Computed values

With PBEsol, we obtain for Ca2ZnCdP2 (P2/m) (2 + 2 superlattice) (remark: doubtful) a hole mass (harmonic mean over directions) of 0.812 m_e.
Calculations on CaMgNbN₃ (calcium magnesium niobium nitride) (C2) with MS-B86bl yield a hole mass (harmonic mean over directions) of 0.611 m_e.
With PBEsol, we obtain for BeAlGaTe4 (I-4) (1 + 1 superlattice) a hole mass (harmonic mean over directions) of 0.251 m_e.
With PBEsol, we obtain for SnPbBiSbO4Cl2 (Cm) (2 + 2 superlattice) (remark: doubtful) a hole mass (harmonic mean over directions) of 1.232 m_e.
With PBEsol, we obtain for Gd₂VAsO₈ (I4̄m2) (1 + 1 superlattice) (remark: doubtful) a hole mass (harmonic mean over directions) of 2.443 m_e.
Calculations on YLuH₂ClI₃ (P3m1) (2 + 2 superlattice) with HSE06+D3 yield a hole mass (harmonic mean over directions) of 1.304 m_e.
With r²SCAN, we obtain for KTO (KTaO₃) (Pm3̄m) (remark: doubtful) a hole mass (harmonic mean over directions) of 1.476 m_e.
With HSE06, we obtain for beta-silicon carbide a hole mass (harmonic mean over directions) of 0.465 m_e. In experiments on it, the hole mass is 0.45 m_e (3C).
With PBEsol, we obtain for TiGeO₄ (I4₁/a) (remark: doubtful) a hole mass (harmonic mean over directions) of 2.672 m_e.
With r²SCAN, we obtain for K₂CAs₂ (C2/m) a hole mass (harmonic mean over directions) of 1.256 m_e.
Calculations on LaGaTeSe (Pm) (2 + 2 superlattice) with r²SCAN yield a hole mass (harmonic mean over directions) of 0.366 m_e and a median energy of the optical transitions of 3.674 eV.
Calculations on Ca₂CdZnSe₂S₂ (Pm) (2 + 2 superlattice) with PBEsol yield a hole mass (harmonic mean over directions) of 1.669 m_e.
With MS2, we obtain for RbBrCl₂ (R3̄m) a hole mass (harmonic mean over directions) of 2.511 m_e.
Calculations on Zn₂C₃ (zinc carbide) (C2/m) with PBEsol yield a hole mass (harmonic mean over directions) of 0.515 m_e.
Calculations on Cu2AlGaTe4 (I-4) (1 + 1 superlattice) with HSE06 yield a hole mass (harmonic mean over directions) of 0.281 m_e.
With HSE06, we obtain for Na2Cu2BrClI2 (P3m1) (1 + 1 superlattice) a hole mass (harmonic mean over directions) of 0.695 m_e.